According to PBE+D3(BJ), ordered Mg0.5Zn0.5O (P3m1) has an energy relative to the Pm phase of -1.25 meV/atom.